| crystal | symmetry | system | functional | result |
|---|---|---|---|---|
| Ga3 Mn5 Pd4 | P4/mmm | - | DFT-r2SCAN | volumetric mass density 8.74 g/cm^3; cohesive energy Ec 3.85 eV atom⁻¹; DOS at EF 0.37 per eV per atom |
| La8Rh13C6 | P1 | no spin | DFT-r2SCAN | volumetric mass density 8.68 g/cm^3; cohesive energy Ec 5.91 eV atom⁻¹; DOS at EF 0.495 per eV per atom |
| O5 Si1 Te1 | P2_1/c | - | r²SCAN+rVV10 | volumetric mass density 5.84 g/cm^3; energy above the convex hull of competing phases 172 meV per atom; cohesive energy Ec 4.80 eV atom⁻¹ |
| Ge1 In1 | P-1 | - | DFT-r2SCAN | volumetric mass density 6.27 g/cm^3; cohesive energy Ec 3.11 eV atom⁻¹; DOS at EF 0.23 per eV per atom |
| Ru2 Ti1 | P6_3/mmc | - | DFT-r2SCAN | volumetric mass density 9.19 g/cm^3; energy above the convex hull of competing phases 324 meV per atom; cohesive energy Ec 5.99 eV atom⁻¹; DOS at EF 0.95 per eV per atom |
| C3 Nb3 Sb1 | I4/mmm | - | DFT-r2SCAN | volumetric mass density 7.34 g/cm^3; energy above the convex hull of competing phases 47 meV per atom; cohesive energy Ec 6.89 eV atom⁻¹; DOS at EF 0.33 per eV per atom |
| Bi1 Rh3 S6 | P2_12_12_1 | - | r²SCAN+rVV10 | volumetric mass density 6.46 g/cm^3; energy above the convex hull of competing phases 41 meV per atom; cohesive energy Ec 4.41 eV atom⁻¹ |
| C2 Hf2 Mg1 Ta2 | Cm | - | DFT-r2SCAN | volumetric mass density 11.35 g/cm^3; energy above the convex hull of competing phases 49 meV per atom; cohesive energy Ec 7.11 eV atom⁻¹; DOS at EF 0.42 per eV per atom |